Within RPBE on rescaled r²SCAN geometries, diffusion of interstitial S in Al<sub>3</sub>Sc in Pm-3m, cubic (remark: not checked against measurements) is found to have a migration barrier for 3D diffusion without ZPE correction of 0.71 eV and a 3D diffusion barrier with r2SCAN zero-point correction of 0.72 eV.
Within RPBE on rescaled r²SCAN geometries, diffusion of interstitial He in TiN in Fm-3m, cubic (remark: not checked against measurements) is found to have a migration barrier for 3D diffusion without ZPE correction of 0.70 eV and a 3D diffusion barrier with r2SCAN zero-point correction of 0.67 eV.
Within PBEsol on rescaled r²SCAN geometries, diffusion of interstitial F in Ti<sub>2</sub>N in P4<sub>2</sub>/mnm, tetragonal (remark: not checked against measurements) is found to have a migration barrier for 3D diffusion without ZPE correction of 2.28 eV and a 3D diffusion barrier with r2SCAN zero-point correction of 2.31 eV.
Diffusion of interstitial O in Rh in Fm-3m, cubic was studied in RPBE on rescaled r²SCAN geometries (remark: the same calculation in r2SCAN missed its lab check on diffusivities), where its migration barrier for 3D diffusion without ZPE correction equals 1.37 eV and its 3D diffusion barrier with r2SCAN zero-point correction equals 1.33 eV.
Within RPBE on rescaled r²SCAN geometries, diffusion of interstitial O in Ru in P6<sub>3</sub>/mmc, hexagonal (remark: the same calculation in r2SCAN missed its lab check on diffusivities; reaching this path from the most stable site may cost more) is found to have a migration barrier for 3D diffusion without ZPE correction of 1.31 eV and a 3D diffusion barrier with r2SCAN zero-point correction of 1.27 eV.
Diffusion of interstitial P in NiSi in Pnma, orthorhombic (stable configuration: substitutional P on the Ni sublattice plus the ejected Ni atom) was studied in r²SCAN+rVV10 on rescaled r²SCAN geometries (remark: not checked against measurements; reaching this path from the most stable site may cost more), where its migration barrier for 3D diffusion without ZPE correction equals 1.89 eV and its 3D diffusion barrier with r2SCAN zero-point correction equals 1.87 eV.
N migration by the interstitial mechanism in Ir in Fm-3m was studied in r²SCAN+rVV10 on rescaled r²SCAN geometries (remark: the same calculation in r2SCAN missed its lab check on diffusivities), where its migration barrier for 3D diffusion without ZPE correction equals 2.28 eV and its 3D diffusion barrier with r2SCAN zero-point correction equals 2.23 eV.
Within RPBE on rescaled r²SCAN geometries, diffusion of interstitial H in Cu in Fm-3m, cubic (remark: the same calculation in r2SCAN missed its lab check on activation energies) is found to have a migration barrier for 3D diffusion without ZPE correction of 0.32 eV and a 3D diffusion barrier with r2SCAN zero-point correction of 0.36 eV.
N migration by the interstitial mechanism in IrAl in Pm-3m was studied in r²SCAN+rVV10 on rescaled r²SCAN geometries (remark: not checked against measurements; the real crystal is probably full of vacancies, unlike this ideal one), where its migration barrier for 3D diffusion without ZPE correction equals 0.56 eV and its 3D diffusion barrier with r2SCAN zero-point correction equals 0.55 eV.
Within RPBE on rescaled r²SCAN geometries, diffusion of interstitial H in RuSi in Pm-3m, cubic (remark: not checked against measurements) is found to have a migration barrier for 3D diffusion without ZPE correction of 0.16 eV and a 3D diffusion barrier with r2SCAN zero-point correction of 0.10 eV.